Simulation summary

| Crystal | Symmetry | Case | Functional | Volume per atom [Å³ per atom] |
|---|---|---|---|---|
| Ba<sub>2</sub>CaTi<sub>3</sub>O<sub>9</sub> | P4/mmm | - | MACE-MPA-0 (machine-learned potential) | 12.7 |
| ReMn2Cu3Al6 | C2/m | +1.5% uniaxial strain along [001] | PBE | 13.6 |
| GaAl<sub>5</sub>PSb<sub>4</sub>As | Pm | (100) in-plane biaxial strain of +0.75% | PET-OMat-S (machine-learned potential) | 27.5 |
| Ca<sub>2</sub>InTaO<sub>6</sub> | P4/mmm | - | vdW-DF-cx | 13.4 |